Simulation summary

| Compound | Symmetry | Theory | Result |
|---|---|---|---|
| Y11Ni4Ge6 | C2/m | r2SCAN meta-GGA | E_form -0.8 eV/atom |
| Li8CuN3 | C2/m | HSE06 hybrid DFT | calculated band gap 1.4 eV |
| LaYMg4 | F-43m | r2SCAN meta-GGA | La 5d electron count per atom (filled states) 2.9; centre of gravity of the occupied La 5d states with respect to the Fermi energy -1.30 eV; La 4f electron count per atom (filled states) 0.1; centre of gravity of the occupied La 4f states with respect to the Fermi energy -0.61 eV; Y 4d electron count per atom (filled states) 2.3; centre of gravity of the occupied Y 4d states with respect to the Fermi energy -1.07 eV |
| Ba4PaRu3O12 | No. 8 | r2SCAN shifted to the HSE06 gap | long-wavelength index of refraction 2.61; clamped-ion dielectric permittivity ε(∞) 6.84; refractive index at 589 nm 2.37; Δn (long-wavelength limit) 0.797; birefringence Δn at 589 nm 0.392; direct absorption edge (α = 1 μm⁻¹) 1.71 eV |
| K3Li2HgF8 | No. 164 | r2SCAN meta-GGA | shortest Li–F bond length 1.73 Å; shortest Hg–F bond length 2.18 Å; shortest K–F bond length 2.44 Å |
| ScZr6Rh2 | No. 12 | r2SCAN meta-GGA | ε2 at 0.5 eV excluding the intraband (Drude) term 93; ε2 at 0.75 eV excluding the intraband (Drude) term 62; ε2 at 1 eV excluding the intraband (Drude) term 44; ε2 at 1.25 eV excluding the intraband (Drude) term 36; ε2 at 1.5 eV excluding the intraband (Drude) term 29; ε2 at 2 eV excluding the intraband (Drude) term 23 |
| monoclinic NiCo2Se4 | - | r2SCAN meta-GGA | maximum integrated spin magnetization within an atomic sphere 0.93 μ_B |
| K3LaTb2Se6 | No. 12 | r2SCAN+rVV10 | electron effective mass 0.57 m₀ |